r2SCAN+rVV10 on rescaled rev-vdW-DF2 geometries gives Si-doped W(100) (one substitutional dopant, site 4.6 Å below the surface) (remark: the same calculation in rev-vdW-DF2 missed its lab check on pure metals) an energy to replace one tungsten atom with silicon using the elemental solids as reservoirs of 0.91 eV. BEEF-vdW on rescaled rev-vdW-DF2 geometries gives a layer of atomic O on the Al-terminated Al3Ta(110) surface (O coverage of 4.3 atoms/nm²) (remark: the same calculation in rev-vdW-DF2 missed its lab check on pure metals) a mean adsorption energy per O atom (O taken from gaseous H2O minus H2, negative if exothermic) of -1.65 eV. r2SCAN predicts that a freestanding 0.75-nm-diameter nanowire oriented along the [100] direction of cubic Mo [Im$\bar{3}$m] (9-atom repeat unit) (remark: this method missed its lab check on elements' work functions; magnetic here, unlike the bulk, perhaps spuriously) has a work function of 3.95 eV. transition-state theory on r2SCAN+rVV10 predicts that the reaction GaCl3(g) + H* → GaCl2* + HCl(g) (exchange with a surface group; the two bonds swap partners) at a surface Si atom on H-covered Si(110) (1.25 nm² cell) (remark: not checked against measurements; a higher saddle may lie on the way; other bonds change too) has a common logarithm of the barrier-crossing frequency per free site, in s⁻¹, from the gas at 1 Torr and 400 °C of -4.6, a common logarithm of the barrier-crossing frequency per free site, in s⁻¹, from the gas at 1 Torr and 600 °C of -3.0, a common logarithm of the barrier-crossing frequency per free site, in s⁻¹, from the gas at 1 Torr and 800 °C of -1.9, a common logarithm of the barrier-crossing frequency per free site, in s⁻¹, from the gas at 1 Torr and 1000 °C of -1.2, a log10 k (s⁻¹) for barrier crossing from the adsorbed state, 400 °C of 2.6 and a log10 k (s⁻¹) for barrier crossing from the adsorbed state, 600 °C of 5.0. r2SCAN gives an O atom (neighbours Zn at 1.87 Å (which has 4 O), Ga at 1.89 Å (4 O), In at 2.21 Å (6 O); 2.16 Å from the defect) at an O vacancy holding two H (charge 0; as two H on metals; the missing O was bonded to 1 In and 2 Ga; nearest metals Ga at 2.0 Å, Ga at 2.0 Å, In at 2.4 Å, Zn at 2.9 Å and Zn at 3.0 Å) in a-InGaZnO$_4$ (remark: such values missed their lab check; a learned potential made the glass) a nuclear quadrupole coupling constant C_Q of ¹⁷O of 4.29 MHz and an EFG asymmetry parameter η of 0.13. a mean-field microkinetic model on r2SCAN+rVV10//rev-vdW-DF2 (worse than guessing on published processes) gives thermal atomic layer deposition of rhodium on Rh(111) from dicarbonyl(ethylcyclopentadienyl)rhodium with O$_2$ as the co-reactant (doses: 10 Pa for 2 s then 100 Pa for 10 s, with 5 s purges) (remark: this model missed its lab check; the model has no sink for the precursor's carbon, so any that stays limits growth; the slab's lower magnetic state isn't used; self-limited growth) a net Rh deposition per ALD cycle at 300 °C of 3.0 atoms/nm² and a net Rh deposition per ALD cycle at 400 °C of 4.3 atoms/nm². rev-vdW-DF2//r2SCAN+rVV10 gives the etch step (*O)3Si(CH3) + HF(g) + HF(g) → (*O)3SiF + CH4(g) + HF(g) (HF replacing CH3, with a second HF as the proton's relay) on amorphous SiO$_2$ slab with 4.1 Si-bound CH$_3$ groups per nm² of surface (scission of the 1.84 Å bond at the Si with starting bonds Si-O 1.61, 1.64, 1.66 Å and Si-C 1.84 Å, in-plane cell area 1.45 nm²) (remark: r2SCAN+rVV10 missed its lab check on barriers; a higher saddle may lie on the way; may include the release of crowding strain; one patch of a glass that a learned potential made; one site of one small amorphous model) an activation barrier relative to the adsorbed reactants of 2.33 eV, a ΔE‡ measured from the separated reactants of 1.42 eV and a reverse barrier height measured from the adsorbed product state of 3.45 eV. HSE06 ΔSCF on r2SCAN geometries gives an In atom (neighbours O at 2.02, 2.03, 2.09 and 2.16 Å; nearest metal In at 3.23 Å; 2.1 Å from the defect) at an O vacancy (charge +2; the missing O was bonded to 3 In; nearest metals In at 2.1 Å, In at 2.2 Å, In at 2.3 Å, In at 3.2 Å and In at 3.3 Å) in amorphous mixed oxide of indium, gallium and zinc in the atomic proportions 3:1:1 (remark: not checked against measurements; a learned potential made the glass; without the cell's charged background, about 0.2 eV higher per unit of positive charge) an indium 3d core-level binding energy minus its mean value in the film without defects of 0.49 eV. ωB97M-V//ωB97X-D3(BJ) gives the gas-phase dissociation ZnF(OH)⁻ → Zn(OH)⁻ + F (remark: not checked against measurements) a 0 K dissociation energy of 4.21 eV. CCSD(T)//ωB97X-D3(BJ) gives the loss of H⁻ on electron attachment to an isolated SiH$_2$=NH molecule to leave neutral SiHNH (parent molecule: silanimine) (remark: not checked against measurements) a minimum energy thermochemically required for the reaction at 0 K of 2.70 eV. RPBE on rescaled r2SCAN geometries gives interstitial S in orthorhombic NiSi [Pnma] (kick-out configuration with S on the Ni site, in equilibrium with 1 bar H$_2$S and 1 bar H$_2$, provided no compound precipitates) (remark: not checked against measurements) a log10 of the sulfur solubility (atoms per host atom) at 100 °C of -52.2, a log10 of the sulfur solubility (atoms per host atom) at 400 °C of -30.2 and a log10 of the sulfur solubility (atoms per host atom) at 800 °C of -19.8. ωB97M-V/SMD//B3LYP-D4 gives the first transition state in the aqueous cleavage of the Si-O bond of Si(OSiH3)F2-OSiH3 (a cluster model of SiO2) by acetic acid (3 further explicit waters, etchant at 1 mol/L, associative path; at this point: Si-O forms) a Si(central)–O(leaving) Wiberg index of 0.72, a net atomic charge of the silicon centre from intrinsic atomic orbitals of 2.00 e, a net atomic charge of the leaving O from IAO population analysis of -1.01 e and a Wiberg index for the partially formed Si-O bond of 0.22. r2SCAN+rVV10 predicts that an isolated Mo adatom on Ta(110) whose top layer contains W at a fraction of 1/4 (remark: this method missed its lab check on metal adatoms; the added element's arrangement is assumed) has an adsorption energy relative to the free atom (negative = bound) of -5.195 eV. r2SCAN-D4//ωB97X-D3(BJ) predicts that the gas-phase dissociative electron attachment e⁻ + Sb(CF3)Cl2 → SbCl2⁻ + CF3 (remark: not checked against measurements; a ground state's spin is unsure) has a minimum energy thermochemically required for the reaction at 0 K of 0.37 eV. LAK on r2SCAN geometries predicts that Si3Ge (P-4m2) with P on 2.08% of the Ge sites (2.5×10²⁰ cm⁻³) (ordered alloy, periodic array of neutral dopants, at the undoped r2SCAN lattice, no spin-orbit coupling) (remark: not checked against measurements) has a rigid-band E$_F$ − E$_{CBM}$ of the pure host at equal electron concentration of 0.226 eV and an electronic density of states at E$_F$ from the undoped band structure, rigidly filled with the same number of conduction electrons of 2.7e+21 per eV per cm³. HISS gives a Mo vacancy in 2H-MoS$_2$ [P6$_3$/mmc] (total magnetization (μB): 0 for q = 0, 1 for q = -1) (remark: the spin is unsure; may be a broken-symmetry spin state; such values missed their lab check) a classical (Franck-Condon) emission energy for radiative electron capture at charge 0 of 1.07 eV, a vertical optical transition energy for electron ionization at q = -1 of 1.21 eV, an E$_{em}$^vert (h⁺ capture, initial q = -1) of 0.11 eV and a vertical photoionization energy for hole emission from charge state 0 of 0.25 eV.